The N–C complex ($\mathrm{N_{C}}$–$\mathrm{C_{Si}}$) in 4H-SiC was studied in r²SCAN, where its minimum energy found with respect to the nearest pair for charge +1 and defect–defect distance 3.61 Å equals 0.12 eV.